(110)-oriented Y4RuNi3 surface (P4/mmm), slab thickness = 11.8 Å by r²SCAN+rVV10 -> electron work function 3.48 eV
(010)-oriented ZrNiGe surface (Pnma), slab thickness = 5.8 Å by r²SCAN+rVV10 -> electron work function 4.36 eV
(10-10)-oriented KSrSb surface (P63/mmc), slab thickness = 10.0 Å by DFT (LDA) -> electron work function 3.75 eV
La2SeSTe4 (Amm2), two-dimensional crystal, 2 monolayers by DFT-r2SCAN (remark: doubtful: the differences between the cells may be largely numerical noise or rounding) -> electron work function 4.96 eV